Formula; Space group; Case; Theory; Result
Mg2WPd9; P4/mmm; -; AM05; DOS within ~0.4 eV of E_F 0.681 states/eV per atom
Cs3AuGe4 (001); Pmmn, orthorhombic; d_slab = 12.2 Å; GGA-PBEsol; electron affinity 2.4 eV
Li2GeSO2; Cc, monoclinic; -; r²SCAN; "density 3.183 g/cm3; ⟨d_NN⟩ 1.891 Å; lattice constant a 5.699 Å; lattice parameter b 10.33 Å; cell length c 5.778 Å; lattice parameter β (conventional cell) 112.6 degrees"
WSnS3Se (110); Imm2, orthorhombic; d_slab = 15.3 Å; r2SCAN+SOC; DOS within ~0.2 eV of E_F 0.330 states/eV per atom